compound & symmetry & system & method & remark & nearest-neighbour Pb–S distance, charge state 0 [Å] & distance of the Pb atom from the lattice site, charge 0 [Å] \\
\hline
3R-molybdenum disulphide & R3m, No. 160 & Pb substitutional on Mo & r2SCAN+rVV10 & this charge state isn't settled & 2.60 & 0.06 \\